BaAg2GeS4 (space group I222) by PET-OMAD-S (machine-learned potential) → shear modulus (VRH average) 17.96 GPa, Hill Young's modulus E_H 47.39 GPa, VRH Poisson's ratio 0.320, polycrystalline P-wave velocity 3.674 km s⁻¹, aggregate shear-wave velocity V_S 1.892 km s⁻¹, Debye temperature from elastic constants 222.1 K
InAl5P3Sb3 (space group P3m1) by r2SCAN-L → DOS within ~0.4 eV of E_F 0.054 states/eV per atom
mercury magnesium sulfide Hg3MgS4 (space group Amm2), sheared by +2.4% between the [001] and [010] axes by DFT (PBEsol) → energy difference ΔE with respect to the unstrained lattice 1.052 meV atom⁻¹, shearing stress 0.569 GPa
cesium niobium oxide Cs3NbO8 (space group I-42m) by DFT (PBEsol) (remark: doubtful: two programs disagree under PBEsol) → hole effective mass (harmonic mean over directions) 4.745 m₀
PbSiOSe2 (space group P212121) by HSE06 hybrid DFT → calculated band gap 2.4 eV
lithium calcium zirconium arsenide Li2CaZrAs4 (space group P4mm) by DFT-LDA → DOS within ~0.2 eV of E_F 0.342 states/eV per atom
Hg3Be5S7Se (space group P3m1) by GLLB-SC → hole effective mass (harmonic mean over directions) 0.737 m₀
Ti-Rh-Au-Sn compound TiRhAuSn (space group F-43m) by r2SCAN meta-GGA → mass density 11.42 g/cm^3, average nearest-neighbor distance 2.803 Å, lattice parameter a 6.474 Å, ⟨d⟩ from the Au site to its 8 NNs 2.803 Å
Tl2SbBi (space group P-4m2) by r2SCAN meta-GGA → Debye temperature from elastic constants 124.9 K
strontium tin oxide Sr4Sn3O10 (space group I4/mmm), (100) plane strained biaxially by +2.4%, remaining dimensions unchanged by DFT (PBEsol) (remark: doubtful: two programs disagree under PBEsol) → energy difference ΔE with respect to the unstrained lattice 15.36 meV atom⁻¹
copper cobalt gallium selenide Cu2CoGaSe4 (space group Fmm2), 120° magnetic spiral by DFT (PBEsol) → DOS within ~0.4 eV of E_F 0.550 states/eV per atom, highest spin magnetic moment among all atomic sites 1.812 μ_B, energy referenced to the solution from a parallel initial spin alignment 3.200 meV per Co atom
barium copper oxide BaCu2O3 (space group Cmmm) by DFT (PBEsol) → average nearest-neighbor distance 2.020 Å, lattice parameter a 3.975 Å, unit cell dimension b 11.48 Å, unit cell dimension c 3.872 Å, ⟨d⟩ from the Ba site to its 8 NNs 2.777 Å
Fe-Co-Ni compound Fe5CoNi6 (space group Immm) by r2SCAN meta-GGA → average volume per atom 11 Å³/atom
bismuth indium fluoride BiInF6 (space group P-3) by SevenNet-l3i5 (machine-learned potential) (remark: doubtful: it relaxed to a cell whose proportions differ from the given one's by over 8%) → E_f -2.5 eV/atom
bismuth antimonide BiSb (space group R3m) by PET-MAD-S 1.6 (machine-learned potential) → elastic modulus C44 21.75 GPa, VRH Poisson's ratio 0.235, polycrystalline P-wave velocity 2.696 km s⁻¹, aggregate shear-wave velocity V_S 1.587 km s⁻¹, Debye temperature from elastic constants 161.1 K
sodium lithium molybdenum oxide NaLiMoO4 (space group I-4) by PET-OMat-S (machine-learned potential) → wavenumber of the lowest-lying optical phonon at the Brillouin zone centre (negative if imaginary) 135.0 cm^-1
potassium gold phosphide KAu2P (space group I-42d), (001) plane strained biaxially by +1.5%, remaining dimensions unchanged by TPSS (remark: doubtful) → hole effective mass (harmonic mean over directions) 0.296 m₀, energy difference ΔE with respect to the unstrained lattice 2.327 meV atom⁻¹, mean biaxial stress (tension positive) 0.779 GPa
yttrium thallium selenide YTlSe2 (space group R-3m) by r2SCAN meta-GGA → elastic modulus C33 73.76 GPa, elastic modulus C44 27.01 GPa, VRH Poisson's ratio 0.255, polycrystalline P-wave velocity 3.468 km s⁻¹, aggregate shear-wave velocity V_S 1.989 km s⁻¹, Debye temperature from elastic constants 213.8 K
AuS2Cl (space group C222_1), uniaxial strain ε = -0.5% along [100] by r2SCAN+D3(BJ) → strong optical absorption onset E_onset at 10 μm⁻¹ 1.501 eV, 589 nm reflectivity 46.03 %, refractive index at a wavelength of 589 nm 3.549, extinction coefficient at 589 nm 2.369, refractive index at a wavelength of 193 nm 2.024, extinction coefficient at 193 nm 1.221
C11H6ClO3P (space group P-1), under an applied pressure of 4.5 GPa by PET-MAD-S 1.6+D3(BJ) (machine-learned potential) → wavenumber of the lowest-lying optical phonon at the Brillouin zone centre (negative if imaginary) 70.89 cm^-1
SrSiF6 (space group R-3) by r2SCAN meta-GGA → E_f -3.8 eV/atom
SeO2 (space group P212121) by HSE06+D3 → calculated band gap 4.8 eV
Sr2Fe2BiAsN (space group Cm) by DFT (PBEsol) → lattice parameter a 11.43 Å, unit cell dimension b 4.064 Å, unit cell dimension c 7.342 Å, mass density 6.879 g/cm^3, average nearest-neighbor distance 2.244 Å, conventional unit cell angle β 124.1 °
Mn-Co-Ni compound Mn5Co3Ni6 (space group Cm) by DFT (PBEsol) (remark: doubtful) → E_f 0.0 eV/atom